Calculated properties

With DFT-r2SCAN, we obtain for rhombohedral SrNiCu2 (11-20) [R3m, No. 160] (slab thickness = 10.3 Å) a density of states within about 0.2 eV of the Fermi energy of 0.512 states/eV per atom.
As measured, undoped CaTiO3 (Pnma) has a band gap of 3.4 eV. With DFT-HSE06, we obtain for F substituting for O (4-fold site) in CaTiO3 [Imma] (1 in 24) a calculated largest gap near E_F of 3.719 eV and a calculated HOMO-LUMO gap of 0.000 eV.
With DFT-HSE06, we obtain for the (001) surface of Ti2Fe3Pt4 [C2/m] (23.0 Å film) a density of states within about 0.2 eV of the Fermi energy of 0.363 states/eV per atom, a degree of spin polarisation around E_F of -0.61 % and a maximum spin magnetic moment on a single atom of 3.515 μB.
With DFT-PBEsol, we obtain for tetragonal BaMoFeP2 (100) [I-4m2, No. 119] (slab thickness = 7.7 Å) a workfunction of 3.6 eV.
Calculations on a film with its surfaces parallel to the (110) planes of Ir2Co2NiAl5 (film thickness ca. 8 Å, Miller indices {101} in the underlying tetragonal lattice, Si substitution at the outermost Al positions) with DFT (LDA) yield a density of states within about 0.2 eV of the Fermi energy of 0.506 states/eV per atom.
With DFT-r2SCAN, we obtain for Nb_V (q = 0) in orthorhombic Ta2NbVN4 [Pmm2, No. 25] (32-atom supercell) a density of states within about 0.4 eV of the Fermi energy of 0.101 states/eV per atom.
Calculations on Sc3GaO [Cmcm] with DFT-r2SCAN yield a mean atomic volume of 17 Å3/atom.
Calculations on W_Al (11-fold site) in trigonal Pt2Al3 [P-3m1, No. 164] (1 of 27 replaced) with mBEEF yield a density of states within about 0.4 eV of the Fermi energy of 0.227 states/eV per atom.
Experiment gives undoped MgSiO3 (enstatite, Pbca) a band gap of 8.8 eV (300 K, normal-incidence specular reflectance). With r2SCAN+rVV10, we obtain for Cr_Mg in akimotoite (magnesium metasilicate) [R-3, No. 148] (1 of 8 replaced) (remark: doubtful: the run may have ended in a false, metastable or unconverged electronic or spin state) a calculated largest gap near E_F of 2.537 eV and a calculated HOMO-LUMO gap of 0.000 eV.
Calculations on tetragonal ordered In0.4Al0.6Sb [I-4m2, No. 119] with DFT-PBEsol yield a m_h* (harmonic average over directions) of 0.104 m_e, an isotropic shear modulus μ (Hill approximation) of 25.35 GPa, an aggregate Young's modulus Y (VRH) of 64.91 GPa, a single-crystal elastic constant C11 of 88.35 GPa and a single-crystal elastic constant C12 of 22.38 GPa.
Calculations on H_i (q = 0) in tetragonal Sc4CSb2 [I4/mmm, No. 139] (35-atom supercell) with SCAN+rVV10 yield a density of states within about 0.4 eV of the Fermi energy of 0.676 states/eV per atom.
With DFT-r2SCAN, we obtain for orthorhombic ordered Cs0.5K0.5C (010) [Pnma, No. 62] (slab thickness = 11.7 Å) an ionization potential (IP) of 3.6 eV.
With DFT (LDA), we obtain for hexagonal Co2AgAl [P-6m2, No. 187] a density of states within about 0.2 eV of the Fermi energy of 1.294 states/eV per atom, a mean carrier speed at the Fermi energy of 2.023 10⁵ m/s, a degree of spin polarisation around E_F of -64.98 % and a maximum spin magnetic moment on a single atom of 1.293 μB.
Calculations on L12 Ni3Ge (111) [Pm-3m, No. 221] (slab thickness = 4.1 Å) with DFT-r2SCAN yield a mean distance to the closest neighbouring atom of 2.440 angstrom, a vertical distance between the film's topmost and bottommost nuclei of 2.206 angstrom and a shortest interatomic distance of 2.419 angstrom.
With PET-OMAD-S (machine-learned potential), we obtain for the (010) surface of Sr3Mg2Au3Sn [Amm2] (13.5 Å film) a γ_surf of 0.7 J/m^2.
With DFT-HSE06, we obtain for monoclinic AgAl [C2/m, No. 12] a calculated energy band gap of 0.0 eV.